First-principles data

Within DD-RSH-CAM, an Ir substitutional on Pb (Ir_Pb) in tetragonal perovskite TiPbO3 is found to have a minimum Ir–O interatomic distance in charge state +2 of 1.87 angstrom, an off-centre displacement of the Ir atom at charge +2 of 1.25 angstrom, a minimum Ir–O interatomic distance in charge state +1 of 1.95 angstrom, an off-centre displacement of the Ir atom at charge +1 of 1.20 angstrom, a minimum Ir–O interatomic distance in charge state 0 of 1.95 angstrom and an off-centre displacement of the Ir atom at charge 0 of 1.40 angstrom.
Within hybrid DFT (HSE06), an Ir substitutional on Al (Ir_Al) in YAG (Al5Y3O12) (Ia-3d, cubic) (lattice site of multiplicity 16 and Wyckoff letter a, bonded to 6 O, bond lengths averaging 1.92 Å) is found to have a minimum Ir–O interatomic distance in charge state +3 of 1.91 angstrom, an off-centre displacement of the Ir atom at charge +3 of 0.00 angstrom, a minimum Ir–O interatomic distance in charge state +2 of 1.94 angstrom, an off-centre displacement of the Ir atom at charge +2 of 0.00 angstrom, a minimum Ir–O interatomic distance in charge state +1 of 1.98 angstrom and an off-centre displacement of the Ir atom at charge +1 of 0.00 angstrom.